With HISS, we obtain for H_i near the Al2O3/GaN(0001) interface (0.8 Å from interface 2 toward the GaN bulk, N-polar GaN(000-1) in contact with Al2O3, +1 charge state bonded to 1 N, -1 charge state bonded to 3 Al) (remark: one site in one model; its depth differs with its charge; the same calculation in HSE06 missed its lab check) a defect transition level (+1/-1) above E_V of GaN of 3.44 eV.
With r2SCAN meta-GGA, we obtain for an N vacancy in the near-interface region of Si3N4 on polar-face GaN (1.4 Å inside GaN from its Ga-polar (0001) interface with Si3N4 (interface 1), bonded to 4 Ga) (remark: one site in one model; one charge is only metastable; the same calculation in HSE06 missed its lab check) a defect transition level (+3/+2) above E_V of GaN of -0.06 eV, a defect transition level (+3/+1) above E_V of GaN of -0.10 eV, a defect transition level (+2/+1) above E_V of GaN of -0.14 eV and a defect transition level (0/-1) above E_V of GaN of 2.62 eV.
With HISS, we obtain for an O vacancy in the near-interface region of SiO2 on polar-face GaN (1.8 Å into the amorphous SiO2 from interface 2, the N face, (000-1), of GaN against SiO2, at a site bonded to 1 Ga + 1 Si) (remark: one site in one model; a metastable level in HSE06; the defect moves or rebonds away from this site; not converged with the cell's size; the same calculation in HSE06 missed its lab check) a defect transition level (+2/+1) above E_V of GaN of 3.07 eV and a defect transition level (+1/0) above E_V of GaN of 1.62 eV.
With TASK, we obtain for an N vacancy near the interface of pseudomorphic Al0.25Ga0.75N on GaN(0001) (0.9 Å into the GaN from interface 2, the N face, (000-1), of GaN against Al0.25Ga0.75N, at a site bonded to 1 Al + 3 Ga) (remark: one site in one model; one charge is only metastable; the same calculation in HSE06 missed its lab check) a defect transition level (+2/+1) above E_V of GaN of -0.11 eV.